Simulation summary

- Cd6Se5Te [P3m1, #156]: r2SCAN+rVV10 volume 29.4 Å³/atom